At the r²SCAN+U+rVV10 level, Br6 In2 Ti1 Tl1 [P-1, no. 2] shows an electron density of states mass of 3.3 m_e, an effective density of conduction states at 300 K of 1.5e+20 per cm³, a distance to the next conduction band of its spin of 0.02 eV, a distance to the conduction bottom of the other spin of 0.66 eV, a hole mass of 1.7 m_e and a hole density of states mass of 1.4 m_e.
According to r²SCAN, CsTaMoO6 [Imma] has an electron density of states mass of 3.3 m_e, an effective density of conduction states at 300 K of 1.5e+20 per cm³, a distance to the next conduction band of 0.03 eV, a hole mass of 2.3 m_e, a hole density of states mass of 6.4 m_e and an effective density of valence states at 300 K of 4e+20 per cm³.
At the r²SCAN+rVV10 level, Bi2 Cs4 Na1 Rb1 [P-6m2, no. 187] shows an electron density of states mass of 0.15 m_e, an effective density of conduction states at 300 K of 1.4e+18 per cm³, a distance to the next conduction band of 1.66 eV, a hole mass of 2.9 m_e, a hole density of states mass of 4.9 m_e and an effective density of valence states at 300 K of 2.7e+20 per cm³.
According to r²SCAN+U, CsFeBP2O8(OH) [P21/c] has an electron density of states mass of 28 m_e, an effective density of conduction states at 300 K of 3.6e+21 per cm³, a distance to the next conduction band of its spin of 0.01 eV, a hole mass of 10 m_e, a hole density of states mass of 10 m_e and an effective density of valence states at 300 K of 8.3e+20 per cm³.
At the r²SCAN+rVV10 level, Cl6 K3 Na1 Tl2 [C2/m, no. 12] shows an electron density of states mass of 0.67 m_e, an effective density of conduction states at 300 K of 1.4e+19 per cm³, a distance to the next conduction band of 0.99 eV, a hole mass of 5.2 m_e, a hole density of states mass of 11 m_e and an effective density of valence states at 300 K of 9.1e+20 per cm³.
At the r²SCAN level, K2MgPt2O6 [C2/m] shows an electron density of states mass of 3.7 m_e, an effective density of conduction states at 300 K of 1.8e+20 per cm³, a distance to the next conduction band of 0.42 eV, a hole mass of 2.4 m_e, a hole density of states mass of 3.2 m_e and an effective density of valence states at 300 K of 1.4e+20 per cm³.
According to r²SCAN, F6 In1 Na1 Sr1 [P-31c, no. 163] has an electron density of states mass of 0.62 m_e, an effective density of conduction states at 300 K of 1.2e+19 per cm³, a distance to the next conduction band of 0.99 eV, a hole mass of 27 m_e, a hole density of states mass of 41 m_e and an effective density of valence states at 300 K of 6.6e+21 per cm³.
According to r²SCAN+rVV10, C10H11ClN3O4P [P-1, no. 2] has an electron density of states mass of 7.4 m_e, an effective density of conduction states at 300 K of 5.1e+20 per cm³, a distance to the next conduction band of 0.00 eV, a hole mass of 17 m_e, a hole density of states mass of 10 m_e and an effective density of valence states at 300 K of 8e+20 per cm³.
At the r²SCAN level, Se6 Ta3 Y1 [P6322, no. 182] shows an electron density of states mass of 1.4 m_e, an effective density of conduction states at 300 K of 4.1e+19 per cm³, a distance to the next conduction band of 0.11 eV, a hole mass of 0.54 m_e, a hole density of states mass of 0.56 m_e and an effective density of valence states at 300 K of 1e+19 per cm³.
According to r²SCAN, Au2 Cs2 K2 O1 [C2/m, no. 12] has an electron density of states mass of 0.74 m_e, an effective density of conduction states at 300 K of 1.6e+19 per cm³, a distance to the next conduction band of 0.90 eV, a hole mass of 6.3 m_e, a hole density of states mass of 9.4 m_e and an effective density of valence states at 300 K of 7.2e+20 per cm³.
According to r²SCAN+rVV10, Li1 Rb3 Se8 U3 [R-3m, no. 166] has an electron density of states mass of 6.8 m_e, an effective density of conduction states at 300 K of 4.5e+20 per cm³, a distance to the next conduction band of its spin of 0.02 eV, a distance to the conduction bottom of the other spin of 0.97 eV, a hole mass of 5.5 m_e and a hole density of states mass of 6.0 m_e.
According to r²SCAN+U, Mn1 O4 Se1 [Cmcm, no. 63] has an electron density of states mass of 0.50 m_e, an effective density of conduction states at 300 K of 8.8e+18 per cm³, a distance to the next conduction band of its spin of 1.40 eV, a hole mass of 5.6 m_e, a hole density of states mass of 8.8 m_e and an effective density of valence states at 300 K of 6.6e+20 per cm³.